First-principles data

[the study of adsorption in BEEF-vdW (on RPBE's structures)] Li₂CdIn(111) slab (F4̄3m, cubic): BEEF-vdW ensemble standard deviation of the COOH adsorption energy = 0.29 eV, Bayesian error estimate σ for the difference in COOH and HCOO adsorption energies (BEEF-vdW) = 0.17 eV, BEEF-vdW ensemble standard deviation of the HCOO adsorption energy = 0.36 eV
[the study of adsorption in BEEF-vdW (on RPBE's structures)] Au₂CdIn(110) slab (Pm, monoclinic): BEEF-vdW ensemble standard deviation of the COOH adsorption energy = 0.22 eV, Bayesian error estimate σ for the difference in COOH and HCOO adsorption energies (BEEF-vdW) = 0.29 eV, BEEF-vdW ensemble standard deviation of the HCOO adsorption energy = 0.25 eV
[the study of adsorption in BEEF-vdW (on RPBE's structures)] CrCo(101) slab (P4/mmm, tetragonal): BEEF-vdW ensemble standard deviation of the COOH adsorption energy = 0.21 eV, Bayesian error estimate σ for the difference in COOH and HCOO adsorption energies (BEEF-vdW) = 0.23 eV, BEEF-vdW ensemble standard deviation of the HCOO adsorption energy = 0.29 eV
[the study of adsorption in BEEF-vdW (on RPBE's structures)] Ni₅Cu₄(0001) slab (P3̄m1, trigonal), slab: large: BEEF-vdW ensemble standard deviation of the COOH adsorption energy = 0.19 eV, BEEF-vdW ensemble standard deviation of the HCOO adsorption energy = 0.25 eV, Bayesian error estimate σ for the difference in COOH and HCOO adsorption energies (BEEF-vdW) = 0.16 eV